A C atom (bonded to 3 C and Y; one of 3 alike) of intact adsorbed Y(EtCp)3 on α-cristobalite SiO<sub>2</sub>(101) with 4.9 Q³ silanols/nm² (adsorption density 0.61 nm⁻²) was studied in PBEsol ΔSCF on r2SCAN+rVV10 geometries (remark: not checked against measurements), where its core-level C 1s binding-energy shift (relative to C bonded to 3 C and Y in gaseous Y(EtCp)3) equals -0.53 eV.
A C atom (in C8H20N2OTa; bonded to N and 3 C) of the adsorbed product of the step O-Ta(NtBu)(NEt2)2* + H2O → O-Ta(NtBu)(NEt2)(OH)* + HNEt2 (earlier: Ta(NtBu)(NEt2)3 binds at O-H and loses NEt2 as HNEt2) on hydroxyl-covered monoclinic HfO<sub>2</sub>(-111) with OH densities of 2.3 nm⁻² (terminal) and 2.3 nm⁻² (bridging) (adsorption density 0.76 nm⁻²) was studied in r2SCAN ΔSCF on r2SCAN+rVV10 geometries (remark: not checked against measurements; the product may have lower forms), where its core-level C 1s binding-energy shift (relative to C bonded to N and 3 C in gaseous Ta(NtBu)(NEt2)3) equals -0.17 eV, its initial-state part of the C 1s shift (relative to C bonded to N and 3 C in gaseous Ta(NtBu)(NEt2)3) equals 0.78 eV and its final-state (screening) part of the C 1s shift (relative to C bonded to N and 3 C in gaseous Ta(NtBu)(NEt2)3) equals -0.95 eV.
A C atom (in C12H31MoN4; bonded to 3 H and N; C-N 1.47 Å) of reacted Mo(NtBu)2(NMe2)2 (turned into C12H31MoN4 (with H from the slab, on O)) on non-crystalline Al<sub>2</sub>O<sub>3</sub> carrying 7.2 OH per nm² of surface (adsorption density 0.45 nm⁻²) was studied in HSE06 ΔSCF on r2SCAN+rVV10 geometries (remark: not checked against measurements; one small patch, and a learned potential made the glass; the surface is metastable, as it has a lower form; other products may be lower), where its ΔE<sub>B</sub>(C 1s) vs. C bonded to 3 H and N in gas-phase Mo(NtBu)2(NMe2)2 equals 0.83 eV.
A C atom (bonded to H and 2 N; C-N 1.33 to 1.35 Å) of intact adsorbed 1,2,4-triazole on bare Co(0001) slab (adsorption density 1.19 nm⁻²) was studied in r2SCAN ΔSCF on r2SCAN+rVV10 geometries (remark: not checked against measurements), where its core-level C 1s binding-energy shift (relative to C bonded to H and 2 N in gaseous triazole, 1.32 and 1.36 Å from its heavy neighbours, after adding the adsorbate-free surface's work function) equals -1.26 eV, its initial-state part of the C 1s shift (relative to C bonded to H and 2 N in gaseous triazole, 1.32 and 1.36 Å from its heavy neighbours, after adding the adsorbate-free surface's work function) equals 1.64 eV and its final-state (screening) part of the C 1s shift (relative to C bonded to H and 2 N in gaseous triazole, 1.32 and 1.36 Å from its heavy neighbours, after adding the adsorbate-free surface's work function) equals -2.90 eV.
Within r2SCAN ΔSCF, C on N's site next to a vacancy of N in Si2N2O [Cmc21] (charge +2, atom: C with 3 Si at 1.70 to 1.81 Å, part of the defect) (remark: such values missed their lab check) is found to have a C 1s core-level binding energy shift relative to substitutional C on the N site in charge state -1 of 3.09 eV, an initial-state C 1s binding-energy shift with respect to the C_N defect with charge -1 of 3.49 eV and a core-hole screening contribution to the C 1s binding-energy shift with respect to substitutional C_N with charge -1 of -0.40 eV.
Within PBEsol ΔSCF on r2SCAN+rVV10 geometries, a C atom (in CH3; bonded to 3 H, and to Ti of the surface; one of 2 alike) of the adsorbed product of the step AlMe2* → AlMe* + Me* (earlier: AlMe3 monomer dissociates at its bond to Me) on clean anatase TiO<sub>2</sub>(101) (adsorption density 0.86 nm⁻²) (remark: not checked against measurements; the product may have lower forms) is found to have a C 1s BE shift from the vapor-phase AlMe3 value for C with bonds to 3 H and Al of -1.57 eV.
A C atom (bonded to 3 H and C; one of 3 alike) of intact adsorbed NEt3 on bare W(110) slab (adsorption density 0.88 nm⁻²) was studied in RPBE ΔSCF on r2SCAN+rVV10 geometries (remark: not checked against measurements; the hole is probably overscreened in this small cell; a charge-transfer final state, so the main line may lie higher), where its core-level C 1s binding-energy shift (relative to C bonded to 3 H and C in gaseous NEt3, after adding the adsorbate-free surface's work function) equals 0.01 eV.
Within PBEsol ΔSCF on HSE06 geometries, a C atom (bonded to 4 Si at 1.77 to 1.87 Å; 2.8 Å from the defect's centre; 1.6 Å into the 4H-SiC from the interface at the Si face (0001) of 4H-SiC) at interstitial H (charge +1; 1.1 Å into the amorphous SiO2 from the interface at the Si face (0001) of 4H-SiC) in a stack of SiO2 on the polar faces of 4H-SiC (remark: atoms' shifts narrowly missed their lab check; one small model of the interface) is found to have a C 1s binding energy shift with respect to the same atom without the defect of 1.48 eV, a C 1s ΔBE, initial-state part (with defect minus without, same atom) of 1.60 eV and a final-state component of the C 1s CLS vs. the same atom in the defect-free cell of -0.12 eV.
Within RPBE ΔSCF on r2SCAN+rVV10 geometries, a C atom (in CH3; bonded to 3 H, and to 3 Ru of the surface; one of 3 alike) of the adsorbed product of the step AlMe2* → AlMe* + Me* (earlier: AlMe3 monomer dissociates at its bond to Me) on bare Ru(0001) slab (adsorption density 0.99 nm⁻²) (remark: not checked against measurements; one Me had left the Al atom beforehand, which the equation doesn't show; the product may have lower forms) is found to have a ΔBE(C 1s) vs. C bonded to 3 H and Al in AlMe3(g) (adsorbate-free surface work function added) of -0.28 eV.
Within PBEsol ΔSCF on r2SCAN+rVV10 geometries, a C atom (in C6H18N3Ti; bonded to 3 H and N; one of 6 alike) of the adsorbed product of the step O-H* + Ti(NMe2)4 → O-Ti(NMe2)3* + HNMe2 on OH-terminated m-ZrO<sub>2</sub>(-111) (4.5 bridging OH nm⁻²) (adsorption density 0.75 nm⁻²) (remark: not checked against measurements; the product may have lower forms) is found to have a carbon 1s core-level binding-energy shift relative to C bonded to 3 H and N in gaseous Ti[N(CH3)2]4, mean of 8 atoms of this kind of -0.85 eV.
A C atom (bonded to 2 H, O and C) of intact adsorbed EtOH on AlN(0001) surface with three F atoms per four surface Al atoms (adsorption density 1.00 nm⁻²) was studied in r2SCAN ΔSCF on r2SCAN+rVV10 geometries (remark: not checked against measurements; the slab has an unscreened polarization field; a bond of the surface opens), where its ΔE<sub>B</sub> C 1s (ref. C bonded to 2 H, O and C in gaseous EtOH) equals 0.29 eV, its initial-state part of the C 1s shift (relative to C bonded to 2 H, O and C in gaseous EtOH) equals 1.44 eV and its final-state (screening) part of the C 1s shift (relative to C bonded to 2 H, O and C in gaseous EtOH) equals -1.15 eV.
A C atom (in C2H5; bonded to 3 H and C) of the adsorbed product of the step Ge-H* + ZnEt2 → Ge-Et* + ZnHEt on H-terminated Ge(100)-(2×1) (one H per dimer atom) (adsorption density 0.78 nm⁻²) was studied in PBEsol ΔSCF on r2SCAN+rVV10 geometries (remark: not checked against measurements; the product may have lower forms), where its C 1s XPS binding-energy shift relative to C bonded to 3 H and C in gaseous diethylzinc (DEZ) equals -1.13 eV.
Within r2SCAN ΔSCF, a fluorine–silicon defect pair (F<sub>C</sub>–Si<sub>C</sub>) in 4H-CSi (4H polytype, charge +3, on the C site with 4 Si at 1.89 Å, atom: C with 4 Si at 1.81 to 1.92 Å, 3.1 Å from the defect) (remark: such values missed their lab check) is found to have a ΔE<sub>B</sub>(C 1s) relative to the same site in the perfect lattice of 1.48 eV, a C 1s core-level shift with respect to the site-averaged pristine bulk value of 1.46 eV, an initial-state C 1s binding-energy shift with respect to the corresponding site in the pristine crystal of 1.52 eV and a final-state contribution to the C 1s core-level shift relative to the same site in the perfect crystal of -0.04 eV.
A C atom (in a molecule with no bond to the surface; bonded to 3 H and Si; one of 6 alike) of intact adsorbed SiMe3(NHSiMe3) on clean MgO(100) (adsorption density 0.71 nm⁻²) was studied in HSE06 ΔSCF on r2SCAN+rVV10 geometries (remark: not checked against measurements), where its core-level C 1s binding-energy shift (relative to C bonded to 3 H and Si in gaseous SiMe3(NHSiMe3)) equals -0.77 eV.
A C atom (in C2H6N; bonded to 3 H and N; one of 2 alike) of the adsorbed product of the step Hf(NMe2)4 → Hf(NMe2)3* + NMe2* on clean TiN(100) (adsorption density 0.86 nm⁻²) was studied in r2SCAN ΔSCF on r2SCAN+rVV10 geometries (remark: not checked against measurements; the program warned about the relaxation's electronic state; the product may have lower forms; the hole is probably overscreened in this small cell), where its core-level C 1s binding-energy shift (relative to C bonded to 3 H and N in gaseous Hf(NMe2)4, a mean over 8 such atoms, after adding the adsorbate-free surface's work function) equals -2.00 eV and its final-state (screening) part of the C 1s shift (relative to C bonded to 3 H and N in gaseous Hf(NMe2)4, a mean over 8 such atoms, after adding the adsorbate-free surface's work function) equals -1.96 eV.
A vacancy–hydrogen defect pair (v<sub>C</sub>–H<sub>i</sub>) in diamond (C) (charge -3, atom: C with 3 C at 1.48 Å, 1.7 Å from the defect) was studied in r2SCAN ΔSCF (remark: such values missed their lab check; one k-point can split like atoms by about 0.3 eV), where its C 1s core-level shift relative to the perfect crystal equals -6.07 eV, its initial-state C 1s binding-energy shift with respect to the pristine crystal equals -5.97 eV and its final-state contribution to the C 1s core-level shift relative to the perfect crystal equals -0.10 eV.
Within HSE06 ΔSCF on r2SCAN+rVV10 geometries, a C atom (in C6H16HfN2; bonded to 3 H and N; one of 2 alike) of the adsorbed product of the step O-H* + O-Hf(NEtMe)3* → (O)2Hf(NEtMe)2* + HNEtMe (earlier: Hf(NEtMe)4 binds at O-H and loses NEtMe as HNEtMe) on Si(100)-(2×1), with one OH and one H on each dimer, and every OH on the same side of the row (coverage 0.85 per nm²) (remark: not checked against measurements; the surface is metastable, as it has a lower form; the product may have lower forms) is found to have a C 1s core-level shift (CLS) vs. C bonded to 3 H and N in gas-phase TEMAH, averaged over 4 such atoms of -0.46 eV.
Within RPBE ΔSCF on r2SCAN+rVV10 geometries, a C atom (bonded to 3 H and C; one of 4 alike) of intact adsorbed SiH2(NEt2)2 on clean, distorted cubic TaN(100) surface (adsorption density 0.65 nm⁻²) (remark: not checked against measurements; the thin slab distorts; the surface is metastable, as it has a lower form; the slab is probably too thin, so it may be 0.4 eV off; the hole is probably overscreened in this small cell) is found to have a core-level C 1s binding-energy shift (relative to C bonded to 3 H and C in gaseous SiH2(NEt2)2, after adding the adsorbate-free surface's work function) of -0.68 eV.
Within PBEsol ΔSCF on r2SCAN+rVV10 geometries, a C atom (in C4H12N2Ti; bonded to 3 H and N; C-N 1.45 Å) of the adsorbed product of the step Ti(NMe2)3* → Ti(NMe2)2* + NMe2* (earlier: Ti(NMe2)4 dissociates at its bond to NMe2) on bare Cu(111) slab (adsorption density 1.14 nm⁻²) (remark: not checked against measurements; the product may have lower forms) is found to have a core-level C 1s binding-energy shift (relative to C bonded to 3 H and N in gaseous Ti(NMe2)4, a mean over 8 such atoms, after adding the adsorbate-free surface's work function) of 0.01 eV.
A C atom (bonded to O and Mo; C-O 1.15 Å, C-Mo 1.98 Å; one of 3 alike) of intact adsorbed Mo(CO)6 on bare (0001)-oriented β-Si<sub>3</sub>N<sub>4</sub> surface (adsorption density 0.67 nm⁻²) was studied in r2SCAN ΔSCF on r2SCAN+rVV10 geometries (remark: not checked against measurements; the surface is metastable, as it has a lower form; at best metastable, as a reacted form is lower), where its C 1s binding energy shift referenced to the C bonded to O and Mo in gas-phase hexacarbonylmolybdenum equals -0.97 eV, its initial-state part of the C 1s shift (relative to C bonded to O and Mo in gaseous hexacarbonylmolybdenum) equals 0.30 eV and its final-state (screening) part of the C 1s shift (relative to C bonded to O and Mo in gaseous hexacarbonylmolybdenum) equals -1.27 eV.
Within all-electron r2SCAN ΔSCF on r2SCAN+rVV10 geometries, a C atom (bonded to 3 H and Si) of gaseous methylsilane (SiH3Me) (in the isolated-molecule limit) is found to have a ΔE<sub>B</sub>(C 1s) relative to C bound to 4 H in CH<sub>4</sub>(g) of -0.43 eV.
A C atom (in C7H11NZr; bonded to H, 2 C and Zr; one of 5 alike) of the adsorbed product of the step O-H* + O-Zr(C5H5)(NMe2)2* → (O)2Zr(C5H5)(NMe2)* + HNMe2 (earlier: ZrCp(NMe2)3 binds at O-H and loses NMe2 as HNMe2) on hydroxylated hexagonal La<sub>2</sub>O<sub>3</sub>(0001) surface at a coverage of 10.0 OH nm⁻² (adsorption density 0.83 nm⁻²) was studied in HSE06 ΔSCF on r2SCAN+rVV10 geometries (remark: not checked against measurements; one of several forms of this termination; the surface is metastable, as it has a lower form; the product may have lower forms; a little less sure, as it converged slowly), where its core-level C 1s binding-energy shift relative to C bonded to H, 2 C and Zr in gaseous ZrCp(NMe2)3 equals -1.66 eV.
A C atom (in C4H10Ga; bonded to 2 H, C and Ga; one of 2 alike) of reacted GaEt3 (split into C4H10Ga (on Al) and C2H5 (on Al)) on bare Al(111) slab (adsorption density 0.91 nm⁻²) was studied in r2SCAN ΔSCF on r2SCAN+rVV10 geometries (remark: not checked against measurements; other products may be lower), where its core-level C 1s binding-energy shift (relative to C bonded to 2 H, C and Ga in gaseous GaEt3, after adding the adsorbate-free surface's work function) equals -1.88 eV, its initial-state part of the C 1s shift (relative to C bonded to 2 H, C and Ga in gaseous GaEt3, after adding the adsorbate-free surface's work function) equals 0.44 eV and its final-state (screening) part of the C 1s shift (relative to C bonded to 2 H, C and Ga in gaseous GaEt3, after adding the adsorbate-free surface's work function) equals -2.32 eV.
Within RPBE ΔSCF on r2SCAN+rVV10 geometries, a C atom (in CO; bonded to O, and to 3 Rh of the surface; one of 2 alike) of reacted dicobalt hexacarbonyl tert-butylacetylene (split into C10H10Co2O4 (on Rh) and 2 × CO (on Rh)) on bare Rh(111) slab (adsorption density 1.01 nm⁻²) (remark: not checked against measurements; other products may be lower) is found to have a core-level C 1s binding-energy shift (relative to C bonded to O and Co in gaseous CCTBA, a mean over 6 such atoms, after adding the adsorbate-free surface's work function) of -2.73 eV.
Within RPBE ΔSCF on r2SCAN+rVV10 geometries, a C atom (in C4H12N2Ti; bonded to 3 H and N; C-N 1.46 Å; one of 3 alike) of the adsorbed product of the step Ti(NMe2)3* → Ti(NMe2)2* + NMe2* (earlier: Ti(NMe2)4 dissociates at its bond to NMe2) on bare Mo(110) slab (adsorption density 0.89 nm⁻²) (remark: not checked against measurements; the product may have lower forms) is found to have a core-level C 1s binding-energy shift (relative to C bonded to 3 H and N in gaseous Ti(NMe2)4, a mean over 8 such atoms, after adding the adsorbate-free surface's work function) of -0.81 eV.